| formula | symmetry | method | bulk modulus B0 [GPa] |
|---|---|---|---|
| W2Ni2BeSi | Cmcm | r²SCAN | 281 |
| K5Te3 | I4/m | r2SCAN+rVV10 | 18 |
| BaPt4Se6 | C2/m | r²SCAN | 40 |
| C4CrSc3 | Immm | r²SCAN | 171 |